Computed values

compound, symmetry, system, method, remark, result
Pt2Sn2S7Se, "Cm, #8", uniaxial [100] strain of +1.5%, optB88-vdW, -, average electron effective mass 0.55 m_0
tungsten chromium sulfide WCrS4, "P-6m2, #187", lattice fixed to that of WCrSe4, LDA, doubtful, mean density of states in a window of roughly ±0.2 eV centred on E_F 0.144 states/eV per atom
Mo2Nb2SSe7, "P3m1, #156", -, LDA, doubtful: it includes the strain energy of another functional's geometry, formation energy per atom -0.8 eV per atom
wurtzite SiGe, "P63mc, #186", "(10-10) biaxial strain, ε = +1.6%", Tersoff (force field), -, wavenumber of the lowest-lying optical phonon at the Brillouin zone centre (negative if imaginary) 126.7 cm-1